formula, space group, system, functional, remark, result
Ca2AuBi intermetallic, No. 225, biaxially strained by -1.5% in the (001) plane, revTPSS, -, volume 26 Å³ per atom
NbPd2Al intermetallic, No. 123, under an applied pressure of 6 GPa, HISS, without LO-TO splitting, highest zone-center phonon frequency 327 cm⁻¹
Cu2CdSiS2Te2, No. 42, -, PBEsol, -, hole mass (harmonic mean over directions) 0.443 m_e; shear modulus (Hill average) 24.11 GPa; Young's modulus (Hill average) 64.49 GPa; Poisson's ratio (Hill average) 0.337; longitudinal speed of sound in a polycrystal 4.275 km/s; transverse speed of sound in a polycrystal 2.119 km/s
Ta4Al3 intermetallic, No. 191, -, r²SCAN, -, density of states within about 0.2 eV of the Fermi level 0.727 states/eV per atom
Au2N2C2SO, Pm, -, r2SCAN+D3(BJ), -, mean electron effective mass 0.91 electron masses
Li4CuBr5 (lithium copper bromide), No. 160, -, r²SCAN, -, lowest optical phonon at the zone centre (negative if imaginary) 22.80 cm⁻¹; mean electronic relative permittivity 3.027; long-wavelength refractive index (mean over directions) 1.740; birefringence (extraordinary less ordinary index) -0.048
RbGaAsH, No. 156, -, PET-OMat-S (machine-learned potential), -, formation energy -0.4 eV per atom
TiPtCu2, Cmcm, -, EAM (force field), -, bulk modulus 138 GPa
TiNi2 intermetallic, No. 227, -, HSEsol, -, Poisson's ratio (Hill average) 0.328; longitudinal speed of sound in a polycrystal 6.566 km/s; transverse speed of sound in a polycrystal 3.322 km/s; elastic Debye temperature 486.3 K
Cd3Ga3Bi3SeS2, Cm, -, BEEF-vdW, -, volume 31 Å³ per atom
KLi2VSe4, I-42m, -, HSE06, -, formation energy -1.1 eV per atom
TaW2Mo5 intermetallic, No. 139, -, PBEsol, -, density of states within about 0.2 eV of the Fermi level 0.519 states/eV per atom; shear modulus (Hill average) 121.8 GPa; Young's modulus (Hill average) 319.6 GPa; elastic constant C11 492.4 GPa; elastic constant C12 179.0 GPa; elastic constant C13 179.6 GPa
Ge3TiO8, No. 47, -, PBEsol, -, elastic Debye temperature 733.4 K
rubidium zinc chloride, No. 139, -, PBEsol+D3(BJ), -, lowest optical phonon at the zone centre (negative if imaginary) 58.53 cm⁻¹
InAl4PSb4, No. 160, -, r²SCAN, without LO-TO splitting, highest zone-center phonon frequency 419 cm⁻¹
TaZr2Te6, P-3m1, -, r2SCAN+D3(BJ), -, lowest optical phonon at the zone centre (negative if imaginary) 20.40 cm⁻¹
Sc5Al3N8, R-3m, -, r²SCAN, -, volume 10 Å³ per atom
PdAg2 intermetallic, No. 164, constrained to the PdZn2 lattice, r²SCAN, -, lowest optical phonon at the zone centre (negative if imaginary) 117.2 cm⁻¹
CdScSe2 (cadmium scandium selenide), No. 123, -, HISS, -, calculated band gap 0.0 eV
Ta2Zr2CN, P3m1, -, PET-OMAD-S (machine-learned potential), -, bulk modulus 180 GPa
CuInAu2Sn2 intermetallic, No. 160, constrained to the AgInAu2Sn2 lattice, HSE06, -, density of states within about 0.2 eV of the Fermi level 0.288 states/eV per atom
Ti4Cd3, P6/mmm, on the lattice of Ti4In3, PBEsol, -, calculated band gap 0.0 eV
ScAlN2 (scandium aluminum nitride), No. 123, under an applied pressure of 2 GPa, r²SCAN, -, lattice constant a 3.041 Å; lattice constant c 4.312 Å; density 4.162 g/cm³; mean distance to the nearest neighbour 2.150 Å; shortest distance from Sc to its first shell of neighbours 2.150 Å; longest distance from Sc to its first shell of neighbours 2.156 Å
MgRh5 intermetallic, No. 155, "under biaxial strain of +2.4% in the (0001) plane, other dimensions fixed", PBEsol, without LO-TO splitting, highest zone-center phonon frequency 319 cm⁻¹